model 3 of the SiO2/Si(001) interface, O atom (bonded to 2 Si at 1.63 to 1.64 Å with an angle of 131°; 3.5 Å from the defect's centre; 1.7 Å into the Si from the interface) at a Si dangling bond (backed by three Si, a model of the Pb1 centre) (charge -1; 0.7 Å into the Si from the interface) in a stack by r2SCAN ΔSCF on HSE06 geometries (remark: atoms' shifts narrowly missed their lab check; one small model of the interface) -> O 1s core-level shift relative to the same atom in the defect-free structure -0.68 eV
a-In–Ga–Zn–O with cation ratio In:Ga:Zn = 1:1:4, O atom (neighbours Zn at 1.97 Å (which has 3 O), Zn at 1.99 Å (4 O), In at 2.12 Å (6 O), Zn at 2.15 Å (4 O); H at 2.24 Å; 2.04 Å from the defect) at an O vacancy holding one H (charge -1; as H on metal; the missing O was bonded to 4 Zn; nearest metals Zn at 1.5 Å, Zn at 1.7 Å, In at 2.1 Å, Zn at 2.7 Å and Zn at 3.3 Å) by HSE06 ΔSCF on r2SCAN geometries (remark: not checked against measurements; a learned potential made the glass; it may ionize in a larger cell; metals trap two of the electrons, and in HSE06 such forms are almost never as stable as charge +1; without the cell's charged background, about 0.2 eV higher per unit of positive charge) -> ΔEB(O 1s) with respect to the pristine-film O average -0.88 eV
hydroxylated (111)-oriented slab of bixbyite In2O3 with 3.4 bridged OH groups per nm², O atom (in ClMoO2; bonded to Mo, and to In of the surface; one of 2 alike) of the adsorbed product of the step O-H* + MoO2Cl2 → O-MoO2Cl* + HCl, 0.56 nm⁻² coverage by PBEsol ΔSCF on r2SCAN+rVV10 geometries (remark: not checked against measurements; the product may have lower forms; less sure, as electrons probably drifted into a level that the hole pulls down) -> O 1s binding energy shift relative to O bonded to Mo in gas-phase MoO2Cl2 -2.56 eV
a-InGaZnO4 obtained at a quenching rate of 3 K ps⁻¹, O atom (of a hydroxyl; neighbours In at 2.18 Å (which has 5 O), In at 2.26 Å (4 O); H at 0.975 Å; 0.98 Å from the defect) at interstitial H (charge -1; as a hydroxyl; nearest metals Ga at 2.4 Å, In at 2.5 Å, Zn at 2.6 Å, In at 2.6 Å and Ga at 3.5 Å) by HSE06 ΔSCF on r2SCAN geometries (remark: a learned potential made the glass; metals trap two of the electrons, and in HSE06 such forms are almost never as stable as charge +1; includes a lasting rearrangement of the glass; without the cell's charged background, about 0.2 eV higher per unit of positive charge) -> ΔEB(O 1s) with respect to the pristine-film O average 0.36 eV
amorphous In-Zn oxide (In:Zn = 1:1), O atom (neighbours Zn at 1.87 Å (which has 4 O), Zn at 2.01 Å (5 O), In at 2.18 Å (6 O), In at 2.18 Å (6 O)), defect-free, quenched sample 3 by HSE06 ΔSCF on r2SCAN geometries (remark: not checked against measurements; a learned potential made the glass) -> ΔEB(O 1s) with respect to the pristine-film O average 0.51 eV
a-In–Ga–Zn–O with cation ratio In:Ga:Zn = 1:3:2, O atom (neighbours Ga at 1.80 Å (which has 4 O), Ga at 1.83 Å (4 O), Ga at 2.34 Å (5 O); 2.99 Å from the defect) at an O vacancy (charge +2; the missing O was bonded to 1 Ga and 2 Zn; nearest metals Zn at 2.4 Å, Zn at 2.6 Å, Ga at 2.8 Å, Ga at 3.4 Å and Ga at 3.4 Å) by HSE06 ΔSCF on r2SCAN geometries (remark: not checked against measurements; a learned potential made the glass; without the cell's charged background, about 0.2 eV higher per unit of positive charge) -> ΔEB(O 1s) with respect to the pristine-film O average 0.01 eV
bare Rh(111), O atom (bonded to Ru) of intact adsorbed RuO4, coverage 1.01 per nm² by r2SCAN ΔSCF on r2SCAN+rVV10 geometries (remark: not checked against measurements; partly dissociated, with a bond stretched by over 18%; at best metastable, as a reacted form is lower) -> O 1s binding energy plus the adsorbate-free surface's work function minus the 1s binding energy of O bonded to Ru in gaseous RuO4 -4.69 eV, initial-state contribution to the O 1s core-level shift relative to O bonded to Ru in gas-phase RuO4, with the work function of the adsorbate-free surface added -0.94 eV, final-state effect on the O 1s core-electron binding energy shift from O bonded to Ru in gaseous RuO4, with energy scales aligned by adding the adsorbate-free surface's work function -3.75 eV
hexagonal La2O3 (P-3m1), Si on La's site next to a vacancy of La, charge -2, atom: O with 1 Si at 1.64 Å and 3 La at 2.55 to 3.21 Å, 1.6 Å from the defect by r2SCAN ΔSCF (remark: such values missed their lab check) -> O 1s core-level shift relative to the same site in the perfect crystal 0.66 eV, ΔEB(O 1s) relative to the perfect-crystal O site average 0.79 eV, initial-state term of ΔEB(O 1s) (defective minus perfect crystal, same site) 0.00 eV, screening contribution to the O 1s binding-energy shift with respect to the corresponding site in the pristine crystal 0.66 eV
sandwich of non-crystalline SiO2 between tungsten (110) slabs enriched in oxygen by 1.8 atoms per nm², O atom (bonded to 2 Si at 1.64 to 1.72 Å and 1 W at 2.46 Å; 2.5 Å into the amorphous SiO2 from the electrode's outer plane) in a stack by r2SCAN ΔSCF (remark: atoms' shifts narrowly missed their lab check; one small model of the interface; the stack has a lower, rebuilt form; the shift's zero is unsure by a few tenths of an eV) -> core-level shift (CLS) of O 1s from its mean binding energy in amorphous SiO2 between 3 and 5.5 Å from the metal -0.68 eV
a-In–Ga–Zn–O with cation ratio In:Ga:Zn = 1:3:6, O atom (neighbours Zn at 1.91 Å (which has 4 O), Zn at 1.96 Å (4 O), Zn at 1.97 Å (4 O), Zn at 2.09 Å (5 O)), defect-free, melt-quenched sample 4 by HSE06 ΔSCF on r2SCAN geometries (remark: not checked against measurements; a learned potential made the glass) -> ΔEB(O 1s) with respect to the pristine-film O average -0.15 eV
amorphous HfO2 film on a monolayer of WSe2, O atom (bonded to 2 Hf at 1.93 to 1.99 Å with an angle of 109°; 0.0 Å from the defect's centre; 1.5 Å into the amorphous HfO2 from the interface) at an O dangling bond (backed by two Hf) (charge -1; 1.5 Å into the amorphous HfO2 from the interface) in a stack by r2SCAN ΔSCF on HSE06+D3(BJ) geometries (remark: atoms' shifts narrowly missed their lab check; one small model of the interface) -> O 1s core-level shift relative to the same atom in the defect-free structure -2.58 eV
(2×2)-O/Ru(0001) (0.25 ML, hcp hollow), O atom (bonded to N) of intact adsorbed NO, 0.99 nm⁻² coverage by PBEsol ΔSCF on r2SCAN+rVV10 geometries (remark: not checked against measurements) -> O 1s binding energy shift relative to O bonded to 2 H in gas-phase H2O, with the work function of the adsorbate-free surface added -2.28 eV